BN (F-43m), Ti on B's site, charge 0, spin 1/2, about D2d symmetry, nucleus: B with 4 N at 1.56 to 1.57 Å, 3.61 Å from the atom with the most spin, mean of 4 alike by HSE (remark: in a test radical the isotropic part was over 25% off the all-electron value) => principal ¹¹B hyperfine value (smallest in size) -0.44 MHz, principal ¹¹B hyperfine value (middle in size) -0.46 MHz, principal ¹¹B hyperfine value (largest in size) 1.32 MHz, core-polarization part of the isotropic ¹¹B hyperfine coupling 0.01 MHz